Computed values

compound & space group & system & theory & remark & bulk modulus B [GPa] & experimental value \\
\hline
tetragonal Ni₄Au₃ & #139 & - & PET-OMat-S (machine-learned potential) & - & 162 & - \\
B1 NbC & - & - & r2SCAN meta-GGA & - & 313 & bulk modulus = 300 GPa (ultrasonic) \\
rhombohedral BaSrSbBr & #160 & cell parameters taken from BaSrSbI & SevenNet-0 (machine-learned potential) & - & 22 & - \\
cubic Pd₇Ag & #225 & - & GFN1-xTB (tight binding) & - & 144 & - \\
triclinic Hg₄Se₃S & #2 & - & PET-MAD-S 1.6+D3(BJ) (machine-learned potential) & - & 22 & - \\
orthorhombic MnVRh₁₀ & #44 & - & SevenNet-0 (machine-learned potential) & not the ground state & 216 & - \\
monoclinic CaCdV₂O₇ & #5 & - & DFT (PBEsol) & - & 84 & - \\
orthorhombic Fe₂Mn & #63 & - & PET-OMat-S (machine-learned potential) & - & 132 & - \\
tetragonal UMo₄Al₈ & #139 & - & MACE-MPA-0 (machine-learned potential) & - & 120 & - \\
tetragonal SrPtGa₆ & #123 & - & MACE-MPA-0 (machine-learned potential) & - & 63 & - \\
tetragonal Mn₃FeAl₄ & #123 & - & PET-OMat-S (machine-learned potential) & doubtful: it relaxed to a cell whose proportions differ from the given one's by over 8% & 141 & - \\
C10H6N2O2 & P-1 & - & rVV10 & doubtful: the cell isn't fully relaxed & 15 & - \\
trigonal IrCu₂Al₃ & #164 & - & MACE-MPA-0 (machine-learned potential) & - & 168 & - \\
MgZn3Se2Te2 & Cmm2 & - & DFT (PBEsol) & - & 52 & - \\
hexagonal Hf₄SnC₃ & #194 & - & PET-OMAD-S (machine-learned potential) & - & 166 & - \\
orthorhombic Cu₁₂Sn₃Sb & #42 & - & PET-MAD-S 1.6 (machine-learned potential) & - & 108 & - \\
Na4IrS4 & C2/m & - & r2SCAN meta-GGA & not the ground state & 30 & - \\
tetragonal MnAu₂ & #139 & - & PET-OMat-S (machine-learned potential) & - & 120 & - \\
cubic ZrCo₂Al & #225 & - & r2SCAN meta-GGA & - & 169 & - \\
C15 TaV₂ & #227 & - & MACE-MPA-0 (machine-learned potential) & - & 216 & bulk modulus = 200 GPa (C15, at low temperatures) \\
tetragonal Gd₂Li₂In & #127 & - & MACE-MPA-0 (machine-learned potential) & - & 35 & - \\
monoclinic AsSeF & #4 & - & rVV10 & - & 21 & - \\
rhombohedral B₂AsBi & #160 & cell parameters taken from B₂AsSb & r2SCAN meta-GGA & - & 139 & - \\
rutile SnO₂ & #136 & - & SG4 & - & 189 & bulk modulus = 211.73 GPa (rutile, 298 K, isothermal, Hill average from single-crystal constants, ultrasonic pulse) \\